Computed values

ZrNbO₄ (P4/mmm), [110], [001] shear strain component = +3.38% by optB88-vdW → density of states N(E) averaged over approximately EF ± 0.2 eV 0.727 states/eV per atom